monoclinic C4H5ClN2O4 [P21/c, #14]; HSE06+D3; calculated Eg^dir: 4.733 eV
SrCu2O2 [I41/amd]; evGW0@r²SCAN; calculated Eg^dir: 2.712 eV [experiment: band gap = 3.3 eV (298 K)]
tetragonal GaIn2BN4 [I-42m, #121]; hybrid DFT (HSE06); calculated Eg^dir: 1.720 eV
rhombohedral ordered SnS0.2Se0.6Te0.2 [R3m, #160], cell parameters taken from Pb5SSe3Te; hybrid DFT (HSE06); calculated Eg^dir: 0.517 eV
tetragonal ordered In0.2Al0.8As0.8Sb0.2 [I-4m2, #119], +0.8% equibiaxial strain in (001); hybrid DFT (HSE06); calculated Eg^dir: 1.623 eV; energy difference ΔE with respect to the unstrained lattice: 0.958 meV atom⁻¹; average in-plane stress (σxx + σyy)/2 (tensile > 0): 0.822 GPa
K2CaHfSe4 [P2/m]; HSEsol; calculated Eg^dir: 1.665 eV
triclinic C11H6ClO3P [P-1, #2]; HSE06+D3(BJ); calculated Eg^dir: 3.410 eV
orthorhombic ordered Ga0.75Al0.25P0.25As0.75 [Pmm2, #25], uniaxial strain ∥ [100]: +1.5%; WC; calculated Eg^dir: 0.908 eV